Computed values

crystal & system & functional & remark & result \\
\hline
bare, unpassivated (100) TiN & F atom (bonded to C, and to Ti of the surface; one of 2 alike) of intact adsorbed hexafluorobutadiene, surface coverage 0.86 nm⁻² & r²SCAN+rVV10 & partly dissociated, with a bond stretched by over 18%; at best metastable, as a reacted form is lower & fluorine–carbon bond length 1.56 angstrom; d(F–Ti_surf) 2.19 angstrom; height above the topmost non-hydrogen atom of the adsorbate-free surface 2.0 angstrom \\
β-Si$_3$N$_4$ (0001) facet functionalized with NH$_2$ at 6.0/nm² and NH at 6.0/nm² & C atom (in C5HF6O2, which has no bond to the surface; bonded to O and 2 C; one of 2 alike) of reacted hexafluoroacetylacetone (enol) (split into C5HF6O2 (with no bond to the surface) and H (on N)), surface coverage 0.67 nm⁻² & r²SCAN ΔSCF on r²SCAN+rVV10 geometries & its lab check passed, but had no case like this; other products may be lower; less sure, as electrons probably drifted into a level that the hole pulls down & carbon 1s ionisation energy referred to the adsorbate-free surface's vacuum level after calibration against a single measured line 291.01 eV \\